{"formula": "Pt4S4Se3Te", "sg": "Pm", "case": "Sb substituting for S (site 3 of 4), 1 in 8", "xc": "LDA", "density of states within about 0.4 eV of the Fermi level [states/eV per atom]": 0.263}
{"formula": "Ga5P3Sb2", "sg": "Imm2", "case": "Ge substituting for P (site 1 of 2), 1 in 9", "xc": "PBEsol", "density of states within about 0.4 eV of the Fermi level [states/eV per atom]": 0.146}
{"formula": "Zr5Sn3Si", "sg": "P63/mcm", "case": "neutral Sn vacancy, 36-atom cell", "xc": "r²SCAN+SOC", "density of states within about 0.4 eV of the Fermi level [states/eV per atom]": 0.624}
{"formula": "intermetallic PtGaAl₄", "sg": "Fddd, orthorhombic", "case": "neutral Al-on-Ga antisite defect, 24 atoms per supercell", "xc": "WC", "density of states within about 0.4 eV of the Fermi level [states/eV per atom]": 0.256}
{"formula": "intermetallic Nb₁₄WRh", "sg": "Cmmm, orthorhombic", "case": "neutral W-on-Nb antisite defect (site 4 of 6), 32 atoms per supercell", "xc": "HISS", "density of states within about 0.4 eV of the Fermi level [states/eV per atom]": 0.854}
{"formula": "intermetallic V₆RuCo", "sg": "Pm3̄, cubic", "case": "Ir dopant on a Co site, 1 out of 4", "xc": "HSE06", "density of states within about 0.4 eV of the Fermi level [states/eV per atom]": 0.507}
{"formula": "Ca₃Cu₂O₄Br₂", "sg": "I4/mmm, tetragonal", "case": "neutral native Ca interstitial, 33 atoms per supercell", "xc": "r²SCAN+D3(BJ)", "density of states within about 0.4 eV of the Fermi level [states/eV per atom]": 0.118}
{"formula": "intermetallic Nb₆NiAu", "sg": "Pm3̄, cubic", "case": "neutral Ni-on-Nb antisite defect, 32 atoms per supercell", "xc": "PBEsol", "density of states within about 0.4 eV of the Fermi level [states/eV per atom]": 1.109}